Crystal  Space group  System  Method  Remark  Result
MnSn2  I4/mcm  -  DFT-r2SCAN  -  net magnetization 0.86 Bohr magnetons per atom
Ru4CuAl5  -  (110) surface slab, roughly 9 Å in thickness, a {310} face of the cubic parent, outermost ruthenium substituted with iridium  DFT-r2SCAN  -  density of electronic states g(E) within roughly 0.2 eV on either side of the Fermi level 0.490 states/eV per atom
Sr3Au2Sn  #123  (110)-oriented surface, t_film = 10.7 Å  DFT-HSE06  -  computed VBM–CBM gap 0.00 eV
Cu11Al  P-62m  (10-10) surface, 3.8 Å film  DFT-PBEsol  doubtful  work function φ 4.51 eV